First-principles data

Formula	Space group	Case	Method	Result
AsGa5N2P2	Imm2, #44	uniaxially strained by -1% along [010]	MACE-MPA-0 (machine-learned potential)	strain energy E_s 0.578 meV/atom; σ (uniaxial, tension positive) -1.058 GPa
GeLuPt3	P4mm, #99	-	HSE12s	DOS within ~0.2 eV of E_F 0.314 states/eV per atom
CoGe2NiSi2	R3m, #160	(0001) plane strained biaxially by +3%, remaining dimensions unchanged	DFT (r2SCAN)	computed E_g 0.00 eV
sulfuric anhydride	P21/c, #14	-	rev-vdW-DF2	computed minimum vertical band gap 5.137 eV